Calculated properties

formula; space group; functional; frequency ω of the strongest infrared-active mode [cm^-1]; infrared intensity I_IR of the strongest IR-active phonon [km/mol]; total intensity of the IR-active modes [km/mol]; frequency of the highest polar LO mode [cm^-1]
CuCdVO4; Cmcm; DFT-r2SCAN; 707; 1527; 4766; 870
LiGaSiO4; R3; DFT-r2SCAN; 914; 793; 4332; 1054